DFT results

Task: estimate the PBEsol result for Mo on C's site in C (space group Fd-3m) (neutral, 2 unpaired electrons) (remark: from a small supercell, whose images affect the defect strongly).
Answer: distance from Mo to C (the 4 nearest C) 1.85 Å and stretching force constant between Mo and C (the 4 nearest C) 30.8 eV/Å²